DFT results

We ran vdW-DF2 on the (11-20) surface of CoPdNi (space group P3m1) (5.2 Å film) and found that its density of states within about 0.2 eV of the Fermi level is 1.157 states/eV per atom, its spin polarisation near the Fermi level is -79.15 % and its largest spin moment on one atom is 2.003 μB.
When a hexagonal Ti2PBr(11-20) slab (space group P-6m2) (6.7 Å film) is calculated with GGA-PBE, the density of states within about 0.2 eV of the Fermi level is 0.872 states/eV per atom.
We ran r²SCAN on a tetragonal NbVO4(110) slab (space group I41md) (9.4 Å film) and found that its density of states within about 0.2 eV of the Fermi level is 0.244 states/eV per atom, its spin polarisation near the Fermi level is 100 % and its largest spin moment on one atom is 1.474 μB.
We ran GGA-PBEsol on a (10-10)-oriented film of Ru (about 7 Å thick, with Ir for the outermost Ru) and found that its density of states within about 0.2 eV of the Fermi level is 1.002 states/eV per atom.
When an orthorhombic Hf3Zr2N5(010) slab (space group Immm) (6.8 Å film) is calculated with r²SCAN, the density of states within about 0.2 eV of the Fermi level is 0.406 states/eV per atom.
We ran GGA-PBEsol on a monoclinic CuMgS2(100) slab (space group C2/m) (13.3 Å film) and found that its density of states within about 0.2 eV of the Fermi level is 0.441 states/eV per atom.
We ran WC on a tetragonal TiNbO4(100) slab (space group I-4m2) (5.9 Å film) and found that its density of states within about 0.2 eV of the Fermi level is 0.360 states/eV per atom, its spin polarisation near the Fermi level is 22.26 % and its largest spin moment on one atom is 0.315 μB.
We ran GGA-PBE on the (110) surface of rock-salt CdTe (space group Fm-3m) (10.7 Å film) and found that its density of states within about 0.2 eV of the Fermi level is 0.360 states/eV per atom.